Computed values

hexagonal Zn3Pd2Sr in P6/mmm by DFT-r2SCAN → incompressibility 89 GPa